When the (100) surface of CrP (I41md) (6.0 Å film) is calculated with DFT-PBEsol (remark: doubtful), the WF is 4.71 eV.
We ran BLYP on the (110) surface of Ag4Zn (C2/m) (10.2 Å film) and found that its WF is 3.93 eV.
We ran hybrid DFT (HSE06) on the (100) surface of In3SbTe2 (Immm) (4.3 Å film) (remark: doubtful) and found that its WF is 4.53 eV.
We ran hybrid DFT (HSE06) on the (010) face of CoZrGe (Pnma, orthorhombic) (7.8 Å thin film) and found that its WF is 4.25 eV.
We ran hybrid DFT (HSE06) on a thin (10$\bar{1}$1)-oriented layer of Ag$_{4}$Au (~10 Å slab cut parallel to the {733} planes of the cubic parent structure) and found that its WF is 4.25 eV.
We ran hybrid DFT (HSE06) on a thin (10$\bar{1}$0)-oriented layer of ZnMo$_{2}$ (slab thickness ca. 12 Å, Miller indices {211} in the underlying cubic lattice, W substitution at the outermost Mo positions) and found that its WF is 3.99 eV.
We ran DFT-PBEsol on the (110) surface of LaGa4Al (Cmcm) (12.9 Å film) and found that its WF is 3.38 eV.
When the (110) face of Mo$_{13}$V$_{2}$ (P$\bar{1}$, triclinic) (8.3 Å thin film) is calculated with DFT (r2SCAN), the WF is 3.72 eV.
We ran SOGGA on the (100) face of PtCs$_{3}$O$_{4}$ (I4/mmm, tetragonal) (10.1 Å thin film) and found that its WF is 4.12 eV.
We ran DFT-PBEsol on a thin (100)-oriented layer of Pt$_{7}$Rh$_{3}$ (slab thickness ca. 14 Å, Miller indices {110} in the underlying cubic lattice, Pd substitution at the outermost Pt positions) and found that its WF is 4.76 eV.
We ran DFT-PBEsol on the (110) face of InRu$_{4}$Sc$_{5}$ (P4/mmm, tetragonal) (6.8 Å thin film) and found that its WF is 4.22 eV.
When the (100) face of PdBaP (I4$_{1}$md, tetragonal) (8.7 Å thin film) is calculated with rev-vdW-DF2, the WF is 2.87 eV.
We ran hybrid DFT (HSE06) on a thin (110)-oriented layer of InAu$_{2}$Th (with a thickness of about 12 Å) and found that its WF is 4.01 eV.
We ran DFT-PBEsol on the (10$\bar{1}$1) face of Y$_{3}$Ca (P6$_{3}$/mmc, hexagonal) (8.5 Å thin film) and found that its WF is 3.07 eV.
When the (010) face of Al$_{2}$Cu$_{4}$Ni (Cm, monoclinic) (8.9 Å thin film) is calculated with HSEsol, the WF is 4.57 eV.
When the (001) surface of Nb (Cccm) (4.8 Å film) is calculated with DFT (r2SCAN), the WF is 4.43 eV. In experiments on Nb (bcc, Im-3m), the work function is 4.02 eV (single crystal, (001) face).
When the (100) surface of RuCu5 (C2/m) (15.4 Å film) is calculated with DFT (r2SCAN), the WF is 4.74 eV.
When the (110) surface of YScZnIn (F-43m) (5.0 Å film) is calculated with r²SCAN+rVV10, the WF is 3.53 eV.
We ran WC on the (010) face of Sn$_{4}$NiLa$_{2}$ (Amm2, orthorhombic) (11.3 Å thin film) and found that its WF is 3.34 eV.
We ran r²SCAN+rVV10+SOC on the (001) face of AgAu (Pmma, orthorhombic) (15.0 Å thin film) and found that its WF is 5.06 eV.
When the (001) face of CuAgCo (C2/m, monoclinic) (13.5 Å thin film) is calculated with DFT-PBEsol, the WF is 4.30 eV.
When a (0001) film of Mg2CuAl (about 13 Å thick (on the ordered crystal's own axes)) is calculated with vdW-DF3-opt2, the WF is 3.07 eV.
We ran DFT-PBEsol on the (100) face of Cu$_{3}$Ag$_{2}$ (P4/mmm, tetragonal) (9.7 Å thin film) and found that its WF is 4.40 eV.
We ran r²SCAN+SOC on the (11$\bar{2}$0) face of InZr$_{4}$GeN$_{2}$ (P$\bar{6}$m2, hexagonal) (8.1 Å thin film) and found that its WF is 3.25 eV.